Calculated properties

slab model of the monoclinic ZrO<sub>2</sub> (111) surface (P21/c, free-standing, 8 cation layers), H<sub>2</sub>O adsorbed on both faces, 4 per 49 Å² on each | one-shot HSE06 on r²SCAN+rVV10 orbitals and geometries (remark: not checked against measurements; sensitive to the arrangement of H) | change in ionisation energy from the bare film (from the bulk band edge, mean of both faces) -0.81 eV
a free-standing (110) film of 6 cation layers cut from tetragonal (P42/nmc) Hf0.5Zr0.5O2, indexed on a 3.6 × 3.6 × 5.2 Å cell, Hf and Zr in alternate planes, with 2 NH3 taken up on each face per 26 Å² cell | one-shot HSE06 on r²SCAN+rVV10 orbitals and geometries (remark: not checked against measurements; it may have no barrier to the lower form; sensitive to the arrangement of H; only metastable) | change in ionisation energy from the bare film (from the bulk band edge, mean of both faces) -2.59 eV